Calculated properties

Q: What does r²SCAN give for SrCa5O6 [C2/m, No. 12]?
A: The average volume per atom is 14.3 Å^3/atom.